DFT results

Calculations on hexagonal ordered Ba0.25Sr0.75MnO3 (P-6m2) with SevenNet-l3i5 (machine-learned potential) (remark: not the ground state; doubtful: the cell and its end members may not have kept one structure) yield a ΔH_mix relative to SrMnO3 (P63/mmc) and BaMnO3 (P63/mmc) of 7.915 meV atom⁻¹.
With DFT (PBE), we obtain for 4H-Ba0.5Sr0.5MnO3 (remark: not the ground state; doubtful: the cell and its end members may not have kept one structure) a ΔH_mix relative to SrMnO3 (P63/mmc) and BaMnO3 (P63/mmc) of 21.84 meV atom⁻¹.